{"compound": "Pt", "space_group": "Fm-3m, cubic", "system": "Ar_i migration, stable configuration: substitutional Ar on the Pt sublattice plus the ejected Pt atom", "method": "DFT (r2SCAN)", "remark": "not checked against measurements; run without spin, though r2SCAN would give the crystal moments; the small cell strains the interstitial, raising its energy; the small cell strains the saddle, raising its energy; the barrier differs much at the rougher settings that chose the path; reaching this path from the most stable site may cost more", "migration barrier for 3D diffusion without ZPE correction [eV]": 0.85, "ZPE-corrected migration barrier for 3D diffusion [eV]": 0.84}